Compound, Symmetry, Method, ¹¹⁹Sn Mössbauer quadrupole splitting ΔE_Q [mm/s]
trigonal Gd₂SnO₂Cl₄, P3̄m1, r2SCAN+rVV10, 0.03
Eu2SnF6, I4/mmm, r2SCAN+rVV10, 0.32
CaSnSiO5, C2/c, r2SCAN+rVV10, 1.55
tetragonal CsSn₂Br₅, I4/mcm, r2SCAN+rVV10, 1.18